r²SCAN+rVV10 gives a loss peak (mostly the bend of NH bonded to Hf and Si) in the infrared difference spectrum (after less before, reacting groups only, field normal to the surface, 20 cm-1 line width) of the step N-Hf(NH2)(NEtMe)2* + NH3 → N-Hf(NH2)2(NEtMe)* + HNEtMe (earlier: Hf(NEtMe)4 binds at N-H and loses NEtMe as HNEtMe, then NH3 replaces the grafted group's NEtMe with NH2, releasing HNEtMe) on β-Si3N4(0001) with 6.0 NH2/nm² and 6.0 NH/nm² (slab model with a cell area of 1.5 nm²) (remark: not checked against measurements; the product may have lower forms) a decrease in IR intensity per cell (single-line equivalent, matched by peak height) of 110 km/mol.
r²SCAN+rVV10 predicts that a loss peak (mostly the C-H stretch of CH3 bonded to N; the higher in wavenumber of 2 such) in the infrared difference spectrum (after less before, reacting groups only, field normal to the surface, 20 cm-1 line width) of the step SiMe3* → SiMe2* + Me* (earlier: SiMe3(NMe2) dissociates at its bond to NMe2) on clean Ru(0001) surface (slab model with a cell area of 1.0 nm²) (remark: not checked against measurements; the product may have lower forms) has a decrease in IR intensity per cell (single-line equivalent, matched by peak height) of 22 km/mol.
r²SCAN+rVV10 gives a loss peak (mostly the O-H stretch of weakly hydrogen-bonded OH bonded to Si; the 2nd highest in wavenumber of 3 such) in the infrared difference spectrum (after less before, reacting groups only, field normal to the surface, 20 cm-1 line width) of the step O-MoOCl3* + H2O → O-MoOCl2(OH)* + HCl (earlier: MoOCl4 binds at O-H and loses Cl as HCl) on alpha-cristobalite SiO2 (101) surface carrying 4.9 × 10¹⁴ single silanols/cm² (slab model with a cell area of 1.6 nm²) (remark: not checked against measurements; the product may have lower forms) a decrease in IR intensity per cell (single-line equivalent, matched by peak height) of 12 km/mol.